Compound & Space group & System & Method & Remark & Electron work function [eV] \\
\hline
Pt$_3$Au$_2$Cu$_4$(001) slab & C2/m, No. 12 & 15.6 Å thick & HSE06 & - & 5.08 \\
Sc$_2$CoAl$_4$Ge$_2$(100) slab & I4/mmm, No. 139 & 6.0 Å thick & LDA & - & 4.39 \\
VInF$_3$(010) slab & C2/m, No. 12 & 8.0 Å thick & PBEsol & - & 3.84 \\
Cr8Ru5 & R-3m & (10-11) surface, 3.9 Å film & HSE06 & - & 4.46 \\
SrPdAuAs$_2$ & - & (100) thin film, thickness t ≈ 9 Å (ordered-cell indices) & r2SCAN & - & 4.04 \\
CaIrO$_3$ & - & (001) thin film, ~10 Å thick, outermost O replaced by Se & r2SCAN & doubtful & 4.48 \\
AuZn$_2$Ga & - & (110) thin film, ~7 Å thick, outermost Au replaced by Ag & HSE06 & - & 4.43 \\
Hf$_5$CN$_4$(100) slab & C2/m, No. 12 & 18.5 Å thick & optB88-vdW & - & 4.12 \\
Ni$_2$AgAl$_3$(11$\bar{2}$0) slab & P3m1, No. 156 & 4.2 Å thick & r2SCAN & - & 4.47 \\
B$_4$PAsSb$_2$(11$\bar{2}$0) slab & R3m, No. 160 & 5.2 Å thick & PBEsol & - & 5.19 \\
Au2Zn2In & P4/mbm & (100) surface, 3.9 Å film & r2SCAN+SOC & doubtful & 4.35 \\
Nb$_2$GaC(11$\bar{2}$0) slab & R$\bar{3}$m, No. 166 & 4.7 Å thick & r2SCAN & - & 3.58 \\
YNi$_4$ZnSn$_2$(11$\bar{2}$0) slab & R$\bar{3}$m, No. 166 & 10.5 Å thick & LDA & - & 4.33 \\
Au$_2$Ga$_5$ & - & (001) thin film, approximately 10 Å thick, indexed in the ordered unit cell, with Hg on the outermost Au sites & HISS & - & 4.27 \\
ScCo4Sn2Ge4 & I-42m & (001) surface, 12.4 Å film & LDA & - & 4.90 \\
ZrPtGa$_2$(001) slab & Pnma, No. 62 & 19.7 Å thick & PBEsol & - & 4.00 \\
Mg$_3$Y$_4$Bi(11$\bar{2}$0) slab & R$\bar{3}$m, No. 166 & 10.6 Å thick & WC & - & 3.03 \\
CoPtGe4 & R-3m & (11-20) surface, 8.1 Å film & PBEsol & - & 4.85 \\
CuSiAsS & R3m & (11-20) surface, 5.6 Å film & HISS & doubtful & 5.81 \\
Pt$_2$Ag$_3$(10$\bar{1}$1) slab & R$\bar{3}$m, No. 166 & 9.6 Å thick & HSE06 & - & 4.70 \\
1T-TiSSe & P3m1, No. 156 & freestanding sheet, 3 layers thick & r2SCAN+D3(BJ) & - & 5.58 \\
CuNi$_3$Sn$_2$Sb(010) slab & Cm, No. 8 & 6.0 Å thick & PBEsol & - & 4.58 \\
Cr$_8$N(100) slab & P4$_2$/mnm, No. 136 & 8.2 Å thick & PBEsol & - & 4.87 \\
YScIrZn & - & (110) thin film, ~10 Å thick, outermost Sc replaced by Hf & BEEF-vdW & - & 3.63 \\
Sc$_6$Sn$_2$O & - & (0001) thin film, approximately 10 Å thick, indexed in the ordered unit cell, with Ga on the outermost Sc sites & optB88-vdW & - & 4.10 \\
AuAg4 & - & (110) film, about 9 Å thick ({210} on the underlying cubic axes), with Cu for the outermost Ag & HSE06 & - & 4.18 \\
AuSn$_5$P$_4$(001) slab & I4/mmm, No. 139 & 13.8 Å thick & r2SCAN+SOC & - & 4.10 \\
CaAuZn$_3$(110) slab & Cmcm, No. 63 & 15.3 Å thick & vdW-DF3-opt2 & - & 4.05 \\
WRu$_2$Si & - & (110) thin film, approximately 8 Å thick, indexed in the ordered unit cell, with Co on the outermost Ru sites & r2SCAN & - & 4.57 \\
IrNi3B2 & - & (100) film, about 11 Å thick ({111} on the underlying cubic axes) & EV93 & - & 4.50 \\
NbSn(001) slab & Cmcm, No. 63 & 11.1 Å thick & r2SCAN+D3(BJ) & - & 3.67 \\
PuIr$_2$Si$_2$(100) slab & P4/nmm, No. 129 & 8.2 Å thick & r2SCAN & not the ground state & 4.23 \\